Calculated properties

RPBE ΔSCF on r2SCAN+rVV10 geometries run on bare RuAl(110), surface Ru atom (bonded to 6 Al and 4 Ru, and to Sn of the adsorbate; level with the adsorbate-free surface's top heavy atom) beside reacted SnCl4 (split into Cl2Sn (on Ru) and 2 × Cl (on Al and Ru)), coverage 1.00 per nm² (remark: its lab check passed, but had no case like this; its calibration, in a metal, may not carry over; other products may be lower) finished: core-level Ru 3d5/2 binding energy (from the Fermi level, calibrated to one measured line) = 278.84 eV
r2SCAN ΔSCF on r2SCAN+rVV10 geometries run on bare Ru(0001), surface Ru atom (bonded to 9 Ru, and to O of the adsorbate; level with the adsorbate-free surface's top heavy atom) beside intact adsorbed MeCHO, coverage 0.99 per nm² (remark: at best metastable, as a reacted form is lower) finished: core-level Ru 3d5/2 binding energy (from the Fermi level, calibrated to one measured line) = 279.82 eV, core-level Ru 3d5/2 binding-energy shift (relative to the substrate's own line) = -0.18 eV, initial-state part of the Ru 3d5/2 shift (relative to the substrate's own line) = -0.11 eV, final-state (screening) part of the Ru 3d5/2 shift (relative to the substrate's own line) = -0.07 eV